Computed values

[PET-OMat-S+D3(BJ) (machine-learned potential)] InAl3As4 (space group P-43m), Mg substituting for Al, 1 in 12: substitution energy = 0.34 eV
[PBE] ScAlO3 (space group R32), F substituting for O (next to 2 Al and 2 Sc), 1 in 24: substitution energy = 1.68 eV
[PET-OMAD-S (machine-learned potential)] rhombohedral ordered Cd0.5Zn0.5Te (space group R3m), silver-for-zinc substitution, 1 in 7: substitution energy = 0.92 eV
[SevenNet-0 (machine-learned potential)] HfZrGe2O8 (space group I-4m2), Al substituting for Ge (site 1 of 2), 1 in 6: substitution energy = -1.45 eV
[PET-OMat-S (machine-learned potential)] Ti4C3N (space group Pm-3m), Bi substituting for Ti (next to 4 C and 2 N), 1 in 16: substitution energy = 9.03 eV
[PBE] triclinic ordered Ga0.5Al0.5As (space group P1), tin-for-aluminum substitution (site 1 of 3), 1 in 6 (remark: doubtful): substitution energy = 1.56 eV
[MACE-MPA-0 (machine-learned potential)] monoclinic YSc3AlN5 (space group Cm), manganese-for-scandium substitution (site 3 of 3), 1 in 9: substitution energy = 3.33 eV
[MACE-MPA-0 (machine-learned potential)] cubic ordered Ta0.5Nb0.5Co2 (space group F-43m), hafnium-for-tantalum substitution, 1 in 4: substitution energy = -0.36 eV
[MACE-MPA-0 (machine-learned potential)] monoclinic HfTaSe3Te (space group Pm), sulfur-for-selenium substitution (site 4 of 6), 1 in 12 (remark: doubtful: it includes the strain energy of another functional's geometry): substitution energy = -0.40 eV
[r2SCAN] Ge7C (space group P-43m), As substituting for C, 1 in 4 (remark: doubtful: it includes the strain energy of another functional's geometry): substitution energy = -2.36 eV
[LDA] trigonal ordered Cd0.25Zn0.75O (space group P3m1), gallium-for-zinc substitution (site 2 of 3), 1 in 12 (remark: doubtful: it includes the strain energy of another functional's geometry): substitution energy = -0.72 eV
[PET-OMAD-S (machine-learned potential)] monoclinic ordered Ge0.4Si0.6 (space group C2/m), indium-for-germanium substitution (next to 3 Ge and 1 Si), 1 in 12: substitution energy = 0.89 eV
[r2SCAN] vacancy-ordered double perovskite Cs2TeI6, antimony-for-tellurium substitution, 1 in 4: substitution energy = -0.36 eV
[r2SCAN] YGa2N3 (space group P3m1), Zn substituting for Ga (site 2 of 2), 1 in 8: substitution energy = 2.36 eV
[LDA] rhombohedral FeCoSi4 (space group R-3m), aluminum-for-iron substitution, 1 in 4 (remark: doubtful: it includes the strain energy of another functional's geometry): substitution energy = 1.54 eV
[PBEsol] orthorhombic Si2N2O (space group Cmc2_1), selenium-for-nitrogen substitution, 1 in 12 (remark: doubtful: it includes the strain energy of another functional's geometry): substitution energy = 5.83 eV
[PBE] zincblende Si0.5Ge0.5 (space group F-43m), bismuth-for-silicon substitution, 1 in 27 (remark: doubtful: it includes the strain energy of another functional's geometry): substitution energy = 1.41 eV
[PBE+D3(BJ)] GaAlGeO5 (space group Pc), Sn substituting for Ga (6-fold site), 1 in 4 (remark: doubtful: it includes the strain energy of another functional's geometry): substitution energy = 2.12 eV
[rev-vdW-DF2] rhombohedral ZnSiPAs (space group R3m), bismuth-for-zinc substitution, 1 in 7: substitution energy = 2.02 eV
[PBEsol] WReO6 (space group Pmma), N substituting for O (site 5 of 5), 1 in 24: substitution energy = 4.10 eV
[r2SCAN] trigonal YInAlN3 (space group P3m1), silicon-for-nitrogen substitution (next to 3 Al and 3 Y), 1 in 12 (remark: doubtful: it includes the strain energy of another functional's geometry): substitution energy = 5.37 eV
[r2SCAN] hexagonal ordered Ge0.75Si0.25 (space group P-6m2), arsenic-for-germanium substitution (site 1 of 3), 1 in 24: substitution energy = 0.43 eV
[PBEsol] cubic MgO (space group Fm-3m), lithium-for-magnesium substitution, 1 in 16: substitution energy = 3.46 eV
[PW91] orthorhombic TaNbO5 (space group Pmn2_1), arsenic-for-oxygen substitution (next to 2 Nb and 1 Ta), 1 in 20 (remark: doubtful: it includes the strain energy of another functional's geometry): substitution energy = 6.83 eV
[WC] trigonal ordered Ta0.5Nb0.5SiC2 (space group P3m1), indium-for-silicon substitution (site 1 of 2), 1 in 8 (remark: doubtful: it includes the strain energy of another functional's geometry): substitution energy = 1.91 eV
[MACE-MPA-0 (machine-learned potential)] monoclinic ordered Ge1.5Si1.5N4 (space group Pm), carbon-for-nitrogen substitution (site 6 of 8), 1 in 16: substitution energy = 2.71 eV
[r2SCAN] monoclinic Ni3Al5 (space group C2/m), cadmium-for-aluminum substitution (next to 7 Al and 5 Ni), 1 in 20: substitution energy = 1.28 eV
[PBE] HfSnSi2O8 (space group Cmm2), Cl substituting for O (site 4 of 4), 1 in 16: substitution energy = 3.76 eV
[r2SCAN] TiMoRh3Co3 (space group P4mm), Ru substituting for Co (next to 4 Co, 4 Mo and 4 Rh), 1 in 12: substitution energy = -0.13 eV
[PBE] monoclinic ordered Mg0.4Zn0.6Te (space group Cm), silver-for-zinc substitution (site 3 of 3), 1 in 9 (remark: doubtful: it includes the strain energy of another functional's geometry): substitution energy = 1.26 eV
[LDA] monoclinic Pt3SSe5 (space group Cm), antimony-for-selenium substitution (site 5 of 5), 1 in 15 (remark: doubtful: it includes the strain energy of another functional's geometry): substitution energy = -0.18 eV
[r2SCAN] monoclinic ordered Sc0.8In0.2N (space group C2/m), carbon-for-nitrogen substitution (next to 6 Sc), 1 in 15: substitution energy = 4.15 eV